First-principles data

With rev-vdW-DF2, we obtain for vanadium substituting for Ta (17-fold site) in hexagonal NSi$_3$Ta$_5$ (#193) (10% V) a DOS within ~0.4 eV of E$_F$ of 0.425 states/eV per atom.
With r2SCAN meta-GGA, we obtain for tetragonal BHf$_5$N$_4$ (#87) a DOS within ~0.4 eV of E$_F$ of 0.236 states/eV per atom.
With optPBE-vdW, we obtain for Zn substituting for Ga in rhombohedral Ta$_2$GaC (tantalum gallium carbide) (#160) (14.3% Zn) a DOS within ~0.4 eV of E$_F$ of 0.332 states/eV per atom.
Calculations on cubic Pt$_7$Ni intermetallic (#225) with HISS (remark: doubtful: the cells may be in different spin or electronic states, so their differences needn't come from the stated change) yield a DOS within ~0.4 eV of E$_F$ of 0.677 states/eV per atom, a spin polarization around the Fermi energy of -59.55 % and a largest on-site spin moment of 1.299 μB.
Calculations on vanadium substituting for Mn in tetragonal Mn$_2$Co$_5$Ni intermetallic (#139) (1 in 8) with DFT (PBEsol) yield a DOS within ~0.4 eV of E$_F$ of 1.456 states/eV per atom, a spin polarization around the Fermi energy of 36.62 %, a M$_{tot}$ per cell of 17.71 μB and a largest on-site spin moment of 2.305 μB.
With PBEsol+D3(BJ), we obtain for Bi substituting for Sn in monoclinic C$_3$GeSi$_3$Sn (#6) (1 in 4) a DOS within ~0.4 eV of E$_F$ of 0.093 states/eV per atom.
With PBEsol+SOC, we obtain for B2 cobalt aluminide (#221) a DOS within ~0.4 eV of E$_F$ of 0.478 states/eV per atom.
Calculations on hexagonal GeSb$_3$Zr$_5$ (#193) with HSE06 hybrid DFT yield a DOS within ~0.4 eV of E$_F$ of 0.376 states/eV per atom.
Calculations on a neutral Au vacancy (next to 1 Au, 12 Ni and 3 Sc) in rhombohedral ScNi$_8$Au$_3$ intermetallic (#160) (36-atom cell) with r2SCAN meta-GGA yield a DOS within ~0.4 eV of E$_F$ of 1.091 states/eV per atom.
With MS-PBEl, we obtain for trigonal Sr$_3$Pd$_4$Bi$_2$Sb$_2$ (strontium palladium bismuth antimonide) (#164) a DOS within ~0.4 eV of E$_F$ of 0.338 states/eV per atom.
Calculations on Mg3IrZn8 (P3m1) with optPBE-vdW yield a DOS within ~0.4 eV of E$_F$ of 0.270 states/eV per atom.
Calculations on a neutral O vacancy (site 1 of 2) in rhombohedral FeZnSn$_2$O$_6$ (iron zinc tin oxide) (#146) (40-atom cell) with DFT (PBEsol) yield a DOS within ~0.4 eV of E$_F$ of 0.360 states/eV per atom, a spin polarization around the Fermi energy of -88.52 %, a M$_{tot}$ per cell of 16.15 μB and a largest on-site spin moment of 3.508 μB.